First-principles data

Calculations on a neutral vacancy on the Cs sublattice (V_Cs) in Cs2TiBr5I (I4mm) (supercell of 36 atoms) with r2SCAN yield an avg. 1NN radial relaxation around the defect (+ outward, − inward) of 0.020 angstrom and a greatest distance moved by any host atom of 0.078 angstrom. Calculations on a neutral vacancy on the S sublattice (V_S) (site 5 of 10) in Hf3ZrTaS10 (P3m1) (supercell of 45 atoms) with r2SCAN+D3(BJ) yield an avg. 1NN radial relaxation around the defect (+ outward, − inward) of 0.286 angstrom and a greatest distance moved by any host atom of 0.303 angstrom. With r2SCAN, we obtain for a neutral Cd-on-Te antisite defect (Cd_Te) (next to 4 Zn) in CdZn3Te4 (P-4m2) (supercell of 32 atoms) an avg. 1NN radial relaxation around the defect (+ outward, − inward) of 0.030 angstrom and a greatest distance moved by any host atom of 0.108 angstrom. With r2SCAN, we obtain for a neutral Au-on-Rh antisite defect (Au_Rh) in La2Rh2Au (Cmmm) (supercell of 25 atoms) an avg. 1NN radial relaxation around the defect (+ outward, − inward) of 0.095 angstrom and a greatest distance moved by any host atom of 0.168 angstrom. With r2SCAN+D3(BJ), we obtain for a neutral S vacancy (site 1 of 2) in Sn2SSe3 (P3m1) (36-atom cell) an avg. 1NN radial relaxation around the defect (+ outward, − inward) of 0.101 angstrom and a greatest distance moved by any host atom of 0.580 angstrom. Calculations on a neutral vacancy on the O sublattice (V_O) (site 1 of 8) in Mg5Zn3O8 (P3m1) (supercell of 48 atoms) with r2SCAN yield an avg. 1NN radial relaxation around the defect (+ outward, − inward) of -0.096 angstrom and a greatest distance moved by any host atom of 0.172 angstrom. Calculations on a neutral Cu-on-Ag antisite defect (Cu_Ag) (next to 6 Ag, 2 Al and 4 Cu) in Ag2CuAl2 (Imm2) (supercell of 35 atoms) with r2SCAN yield an avg. 1NN radial relaxation around the defect (+ outward, − inward) of -0.057 angstrom and a greatest distance moved by any host atom of 0.073 angstrom. Calculations on a neutral vacancy on the Ag sublattice (V_Ag) (site 1 of 5) in Ag12Zn3Ga (P4/mmm) (supercell of 32 atoms) with r2SCAN yield an avg. 1NN radial relaxation around the defect (+ outward, − inward) of -0.058 angstrom and a greatest distance moved by any host atom of 0.096 angstrom. With r2SCAN, we obtain for a neutral Cu-on-Rh antisite defect (Cu_Rh) in Rh4Cu5 (I4/mmm) (supercell of 27 atoms) an avg. 1NN radial relaxation around the defect (+ outward, − inward) of -0.015 angstrom and a greatest distance moved by any host atom of 0.064 angstrom. Calculations on a neutral Nb vacancy in Nb3Pd (Pm-3n) (32-atom cell) with r2SCAN yield an avg. 1NN radial relaxation around the defect (+ outward, − inward) of -0.020 angstrom and a greatest distance moved by any host atom of 0.090 angstrom. Calculations on a neutral Co-on-Mn antisite defect (Co_Mn) in MnCo2Ga3 (P4/mmm) (supercell of 24 atoms) with r2SCAN (remark: doubtful) yield an avg. 1NN radial relaxation around the defect (+ outward, − inward) of -0.006 angstrom and a greatest distance moved by any host atom of 0.024 angstrom. Calculations on a neutral vacancy on the As sublattice (V_As) in La2AsSe (Pmmn) (supercell of 32 atoms) with r2SCAN yield an avg. 1NN radial relaxation around the defect (+ outward, − inward) of 0.069 angstrom and a greatest distance moved by any host atom of 0.072 angstrom. Calculations on a neutral Sc-on-V antisite in ScVF6 (Fm-3m) (32-atom cell) with r2SCAN yield an avg. 1NN radial relaxation around the defect (+ outward, − inward) of 0.045 angstrom and a greatest distance moved by any host atom of 0.045 angstrom. With r2SCAN, we obtain for a neutral vacancy on the Cs sublattice (V_Cs) in CsCuCdSe2 (C2/m) (supercell of 30 atoms) an avg. 1NN radial relaxation around the defect (+ outward, − inward) of -0.005 angstrom and a greatest distance moved by any host atom of 0.725 angstrom. With r2SCAN, we obtain for a neutral Cu vacancy in Ti2PtCu (P4/mmm) (32-atom cell) an avg. 1NN radial relaxation around the defect (+ outward, − inward) of -0.028 angstrom and a greatest distance moved by any host atom of 0.074 angstrom. Calculations on a neutral Ba vacancy in BaMg2Bi2 (I4/mmm) (45-atom cell) with r2SCAN yield an avg. 1NN radial relaxation around the defect (+ outward, − inward) of 0.001 angstrom and a greatest distance moved by any host atom of 0.122 angstrom. Calculations on a neutral vacancy on the O sublattice (V_O) (site 5 of 10) in NbSeO5 (P1) (supercell of 28 atoms) with PBEsol yield an avg. 1NN radial relaxation around the defect (+ outward, − inward) of 0.100 angstrom and a greatest distance moved by any host atom of 1.510 angstrom. With r2SCAN, we obtain for a neutral Mo vacancy in MoMn2Al (Fm-3m) (32-atom cell) (remark: doubtful) an avg. 1NN radial relaxation around the defect (+ outward, − inward) of -0.059 angstrom and a greatest distance moved by any host atom of 0.059 angstrom. With PBEsol, we obtain for a neutral Te-on-Pb antisite defect (Te_Pb) in UPb2TeO8 (P21/c) (supercell of 24 atoms) an avg. 1NN radial relaxation around the defect (+ outward, − inward) of 0.051 angstrom and a greatest distance moved by any host atom of 0.517 angstrom. With r2SCAN, we obtain for a neutral Ge vacancy (site 7 of 11) in SnGe15 (Amm2) (32-atom cell) an avg. 1NN radial relaxation around the defect (+ outward, − inward) of -0.593 angstrom and a greatest distance moved by any host atom of 2.132 angstrom. With r2SCAN, we obtain for a neutral vacancy on the Ti sublattice (V_Ti) (next to 3 C and 3 N) in Ti4NbCN4 (R-3m) (supercell of 40 atoms) an avg. 1NN radial relaxation around the defect (+ outward, − inward) of 0.078 angstrom and a greatest distance moved by any host atom of 0.111 angstrom. With r2SCAN, we obtain for a neutral Ti-on-Al antisite defect (Ti_Al) (next to 8 Al, 1 Ti and 3 W) in TiWAl6 (C2/m) (supercell of 24 atoms) an avg. 1NN radial relaxation around the defect (+ outward, − inward) of -0.006 angstrom and a greatest distance moved by any host atom of 0.043 angstrom. With r2SCAN, we obtain for a neutral Nb-on-Si antisite defect (Nb_Si) (10-fold site) in Ti2NbSi6 (C222) (supercell of 36 atoms) an avg. 1NN radial relaxation around the defect (+ outward, − inward) of 0.053 angstrom and a greatest distance moved by any host atom of 0.111 angstrom. With r2SCAN, we obtain for a neutral N-on-As antisite defect (N_As) (site 1 of 2) in InGa2N2As (P3m1) (supercell of 48 atoms) an avg. 1NN radial relaxation around the defect (+ outward, − inward) of -0.319 angstrom and a greatest distance moved by any host atom of 0.554 angstrom. With HSE06, we obtain for a neutral vacancy on the F sublattice (V_F) in AcCN2F (P21/m) (supercell of 40 atoms) an avg. 1NN radial relaxation around the defect (+ outward, − inward) of -0.023 angstrom and a greatest distance moved by any host atom of 0.058 angstrom. With r2SCAN, we obtain for a neutral vacancy on the O sublattice (V_O) (site 3 of 3) in Fe2P2O7 (C2/m) (supercell of 33 atoms) an avg. 1NN radial relaxation around the defect (+ outward, − inward) of -0.448 angstrom and a greatest distance moved by any host atom of 0.456 angstrom. With r2SCAN, we obtain for a neutral S-on-Te antisite defect (S_Te) (site 2 of 3) in Hg5SSeTe3 (Cm) (supercell of 30 atoms) an avg. 1NN radial relaxation around the defect (+ outward, − inward) of -0.206 angstrom and a greatest distance moved by any host atom of 0.327 angstrom. Calculations on a neutral vacancy on the Ga sublattice (V_Ga) in Mg3Ga (Pmmn) (supercell of 32 atoms) with r2SCAN yield an avg. 1NN radial relaxation around the defect (+ outward, − inward) of -0.013 angstrom and a greatest distance moved by any host atom of 0.119 angstrom. Calculations on a neutral Hf-on-Co antisite defect (Hf_Co) (site 4 of 4) in Mg3HfCo8 (P3m1) (supercell of 36 atoms) with r2SCAN yield an avg. 1NN radial relaxation around the defect (+ outward, − inward) of 0.095 angstrom and a greatest distance moved by any host atom of 0.157 angstrom. With r2SCAN+D3(BJ), we obtain for a neutral vacancy on the S sublattice (V_S) (site 5 of 5) in Pt5S5Se4Te (P3m1) (supercell of 45 atoms) an avg. 1NN radial relaxation around the defect (+ outward, − inward) of -0.008 angstrom and a greatest distance moved by any host atom of 0.134 angstrom. With r2SCAN+D3(BJ), we obtain for a neutral Mg-on-Sn antisite defect (Mg_Sn) (site 1 of 2) in MgSn2ZnO4 (Pm) (supercell of 32 atoms) an avg. 1NN radial relaxation around the defect (+ outward, − inward) of -0.002 angstrom and a greatest distance moved by any host atom of 0.176 angstrom. With r2SCAN, we obtain for a neutral Se-on-S antisite defect (Se_S) (site 6 of 7) in Cd7HgS7Se (R3m) (supercell of 48 atoms) an avg. 1NN radial relaxation around the defect (+ outward, − inward) of 0.085 angstrom and a greatest distance moved by any host atom of 0.092 angstrom.